[DLPNO-CCSD(T)/CBS//B3LYP-D4 plus ωB97M-V/SMD solvation] neutral aqueous hydrolysis of In(OH)2(H2O)–AsH2 (a cluster mimicking InAs) at the In–As bond, pure-water hydrolysis, 3 explicit water molecules added (remark: this method missed its lab check; includes the metal's uptake of water; the metal may hold too few waters): Gibbs energy of the reactant complex relative to the separated reactants (25 °C) = 5.0 kJ/mol, Gibbs energy of the first transition state relative to the separated reactants (H transfer, 25 °C) = 107.7 kJ/mol, Gibbs energy of the intermediate relative to the separated reactants (with the bond whole and no new group other than water on the metal, 25 °C) = 46.1 kJ/mol, Gibbs energy of the second transition state relative to the separated reactants (In-As breaks, 25 °C) = 60.6 kJ/mol, Gibbs energy of the product complex relative to the separated reactants (25 °C) = 50.9 kJ/mol
[HSE06 on r2SCAN geometries] low-density amorphous structure of InGaZnO4 at 5.53 grams per cubic centimetre, In atom (bonded to 5 O at 2.04 to 2.21 Å), non-defective cell, melt-quench realization 8 (remark: such values missed their lab check, which had only other elements; a learned potential made the glass; the sign means little, as η is near 1): quadrupole coupling C_Q of ¹¹⁵In = -243 MHz
[r2SCAN on HSE06 geometries] diamond cubic Si in Fd-3m, Al on Si's site next to interstitial Co, charge 0, spin 1, about C3v symmetry, nucleus: Si with 4 Si at 2.34 to 2.39 Å and 1 Co at 2.47 Å, 2.47 Å from the atom with the most spin, mean of 3 alike: net spin on the atom (in its Voronoi cell) = 0.026 electrons
[HSE06] α-quartz SiO2 in P3221, Cd on Si's site, in its lowest form at each charge (remark: a doubtful state; the supercell may bias an open shell's anisotropy; depends on the cell's size; not checked against measurements): transition level above the valence band top at a hydrostatic volume change of -1.5% (0/-1) = 2.704 eV, transition level above the valence band top at a hydrostatic volume change of +1.5% (0/-1) = 2.482 eV, transition level above the valence band top at -2% biaxial strain in the (001) plane (0/-1) = 2.972 eV, transition level above the valence band top at -1% strain under uniaxial stress along [100] in the most favourable orientation (0/-1) = 2.788 eV, transition level above the valence band top at +1% strain under uniaxial stress along [100] in the most favourable orientation (0/-1) = 2.588 eV
[optB88-vdW//rev-vdW-DF2] the reaction Zn(C2H5)* + H* → Zn* + C2H6* on Mo(110) (remark: this method puts whole depositions too far uphill): reaction energy (each species adsorbed separately) = -0.06 eV
[PBEsol + Landauer transport] C guest atoms at the symmetric (11-23)[1-100] tilt boundary of hcp Ru, at interstitial sites, 1.21 atoms nm⁻² of solute (remark: the same calculation in r2SCAN missed its lab check on pure metals' clean boundaries; may not be converged): specific resistance added to the clean boundary's = -0.032 fΩ m², specific resistance = 0.615 fΩ m², mean electron reflection probability = 51.6 %, Landauer conductance per area = 0.8381 ×10¹⁵ S/m²
[r2SCAN ΔSCF on HSE06 geometries] Hf0.5Zr0.5O2/SiO2 on Si(001), mean line of the regular O atoms inside the amorphous Hf0.5Zr0.5O2 in a stack (remark: one small model of the interface; includes this model's interface dipole): core-level O 1s binding-energy shift (relative to the mean line inside the amorphous SiO2 on the channel's upper face) = -1.52 eV
[DD-PBE0 on HSE06 geometries] 4H-SiC in P63mc, Cl on C's site next to interstitial H, 4H polytype, charge -1, spin 1/2, on the hexagonal site of C, about C1 symmetry, nucleus: Si with 4 C at 1.89 to 1.91 Å and 1 Si at 2.64 Å, 2.64 Å from the atom with the most spin (remark: rough, as it's sensitive to the k-mesh; the isotropic part lacks core polarization): isotropic ²⁹Si hyperfine coupling a = -2.14 MHz, axial ²⁹Si hyperfine coupling b (A∥ = a + 2b) = -1.69 MHz
[transition-state theory with Eckart tunneling on CCSD(T)//ωB97X-D3(BJ)] protonolysis reaction AlCl3(g) + HCOOH(g) → Al(HCOO)Cl2(g) + HCl(g) (remark: the same calculation in ωB97M-V missed its lab check on rates; overstated, as the saddle lies below the reactants): log10 of the rate constant in cm³ molecule⁻¹ s⁻¹ (100 °C, high-pressure limit) = -10.7, log10 of the rate constant in cm³ molecule⁻¹ s⁻¹ (200 °C, high-pressure limit) = -11.3, log10 of the rate constant in cm³ molecule⁻¹ s⁻¹ (300 °C, high-pressure limit) = -11.7, log10 of the rate constant in cm³ molecule⁻¹ s⁻¹ (400 °C, high-pressure limit) = -11.9
[r2SCAN+rVV10] N2H4/chlorinated m-HfO2(-111) with 2.3 terminal + 6.9 bridging Cl nm⁻², intact molecule, surface coverage 0.76 nm^-2: shortest bond from adsorbate N to surface Hf = 2.61 Å, shortest hydrogen bond (N-H···Cl, from the adsorbate's H to the acceptor) = 2.55 Å, largest change in N-N bond length on adsorption = 0.017 Å, largest change in N-H bond length on adsorption = 0.009 Å
[r2SCAN+rVV10] bare RuAl(110) following sulfur adsorption, 4.0 × 10¹⁴ cm⁻² S added, surface area of 1.00 nm² per cell (remark: r2SCAN+rVV10's magnetism here may be an artefact): number of broken back bonds in the cell = 0.0
[LC-ωPBE-D3(BJ)/SMD//B3LYP-D4 with no outer waters] aqueous conversion of [WO2(C2H4O2)2(OH)2] (distorted octahedral, singlet, ligand bound by 2 carboxyl O, protonated at carboxyl O ×2) to [WO2(C2H3O2)(C2H4O2)(OH)] (octahedral, singlet, ligand bound by 3 carboxyl O, protonated at carboxyl O), balanced by liquid water; ligand, in any protonation state: acetate (remark: not checked against measurements): standard Gibbs energy change at 25 °C = 3.3 kJ/mol